DFT results

[rev-vdW-DF2//r²SCAN+rVV10] H-terminated Si(100)-(2×1) with one H per dimer atom, reaction Si-H* + TaF5 → Si-TaF4* + HF (ligand exchange on a hydrogen-ended surface), in-plane supercell area of 1.18 nm² (remark: not checked against measurements): E_act (adsorbed reactants → TS) = 1.62 eV, barrier height measured from the separated reactants = 1.10 eV, transition-state energy relative to the adsorbed products = 0.25 eV, overall ΔE‡ including the desorption step (greatest rise from any state to any that follows it) = 1.62 eV